Simulation summary

Crystal	Symmetry	Case	Theory	Result
YPdAl5	P4/mmm	-	BLYP	stiffness matrix element C33 148.8 GPa; stiffness matrix element C44 36.11 GPa; Poisson's ratio (Hill) 0.239; polycrystalline longitudinal elastic wave velocity vl 5.704 km/s; transverse wave speed cT in a polycrystalline solid 3.338 km/s; elastic Debye temperature θD 408.6 K
Ti2Ru2CoCuAl2	I-4, #82	-	r2SCAN+rVV10	E_form -0.65 eV atom⁻¹
AlNi2Cu5	C2/m, #12	-	PET-OMat-S (machine-learned potential)	volume per atom 11.7 A^3/atom
Pd5ZnSb	P4/mmm, #123	-	PET-OMAD-S (machine-learned potential)	bulk elastic modulus 158 GPa
CaFe2BiO6	R3, #146	ferromagnetically ordered	r²SCAN	cell length a 5.466 Å; unit-cell edge length c 13.35 Å; mass density 6.588 g/cm³; average distance from each atom to its closest neighbor 2.017 Å
YRuAu	Imma, #74	-	PET-OMat-S (machine-learned potential)	lowest ω_opt(Γ) (< 0 if imaginary) 34.58 cm⁻¹
Sc3Zr3VBi2	P-62m, #189	-	PBEsol+DMFT	calculated bandgap energy 0.00 eV
Hf5Ga3	P63/mcm	-	r²SCAN	density of states N(E) averaged over approximately EF ± 0.4 eV 0.633 states/eV per atom